DFT results

crystal & observed & theory & mean electron effective mass [m_e] \\
\hline
zincblende AlAs & electron mass = 0.71 m_e (density-of-states, X minimum) & DFT-r2SCAN & 0.31 \\